DFT results

Bi4As2Se3 (space group P-3m1) by LDA → calculated band gap 0.29 eV
AgYSe2 (space group No. 10) by LDA → calculated smallest direct gap 1.379 eV
Heusler FeCo2Ge (space group Fm-3m) by r²SCAN (remark: without LO-TO splitting) → top optical phonon 252 cm⁻¹
SnInAlSrO6 (space group No. 146), biaxial ε∥ = +1%, (11-20) plane by r²SCAN → static permittivity 9.3
ScZrRuCo (space group P4mm), +2.4% biaxial strain in the (100) plane, other dimensions held by optPBE-vdW → calculated band gap 0.00 eV
Al3InPAs3 (space group No. 25), under 2 GPa by LDA → volume 22.3 Å³ per atom
Al3Fe4Si (space group No. 123) by HISS → calculated band gap 0.00 eV
AlGa3N4 (space group No. 156), biaxial ε∥ = +2.4%, (0001) plane by GFN1-xTB (tight binding) → energy relative to the unstrained cell 9.274 meV/atom, mean in-plane stress, positive in tension 4.601 GPa
CSe2 (space group No. 64), under 4.5 GPa by PBEsol+D3(BJ) → lowest optical phonon at the zone centre (negative if imaginary) 68.14 cm⁻¹
CaSbO2Cl (space group No. 11), biaxial ε∥ = -1%, (001) plane by r²SCAN → volume 18.9 Å³ per atom
Ti3AlN2 (space group P63/mmc), on the lattice of Ti3GaN2 by LDA → calculated band gap 0.00 eV
Cs2MgC2O6 (space group R-3m) by r²SCAN (remark: doubtful: it relaxed to a cell whose proportions differ from the given one's by over 8%) → hole mass (harmonic mean over directions) 1.974 m_e
ZnCa2Sr3N3Cl3 (space group No. 8) by GGA-PBEsol → mean distance from Ca to its 3 nearest neighbours 2.510 Å, mean distance from Zn to its 3 nearest neighbours 2.098 Å
AlPt2Y (space group No. 194) by PET-OMat-S (machine-learned potential) (remark: without LO-TO splitting) → top optical phonon 292 cm⁻¹
CdSb2PbO6 (space group No. 146) by GGA-PBEsol → static permittivity 14.4
IrNiRu2Sr2As4 (space group No. 21), -3.6% (010) biaxial strain, out-of-plane dimension fixed by GGA-PBEsol → lowest optical phonon at the zone centre (negative if imaginary) 22.90 cm⁻¹
NbHfSc2Ge2 (space group No. 115) by HSE (remark: without LO-TO splitting) → top optical phonon 254 cm⁻¹
Ir2Sc3YMg4 (space group No. 38) by HSE → density of states within about 0.2 eV of the Fermi level 0.309 states/eV per atom
AlScYN3 (space group No. 156) by GGA-PBEsol → lowest optical phonon at the zone centre (negative if imaginary) 146.6 cm⁻¹
Ni2IrRuSi8 (space group No. 123) by HSE → volume 13.9 Å³ per atom
ScGe (space group Cmcm) by TM → volume 18.7 Å³ per atom
Mn2CoGa (space group P4mm), on the lattice of Mn2CoAl by GGA-PBEsol (remark: doubtful) → lowest optical phonon at the zone centre (negative if imaginary) 188.9 cm⁻¹
VWSe2Te2 (space group No. 156) by SCAN+rVV10 → net moment 0.16 μB per atom
Cs2AgBr (space group P4/mmm), on the lattice of Cs2AgI by HSE → calculated band gap 0.96 eV